Calculated properties

amorphous InGaZnO4 of low density (5.24 g/cm³), metal with a share of the trapped electrons at an O vacancy holding one H (charge -1; with two electrons trapped on metals) by HSE06 ΔSCF on r2SCAN geometries (remark: not checked against measurements; a learned potential made the glass; some sites may ionize in a larger cell; some sites include a lasting rearrangement of the glass; most sites are probably less stable than at charge +1) → 1σ width of the In 3d core-level shift (CLS) distribution for the 28 sites where that species is In 0.41 eV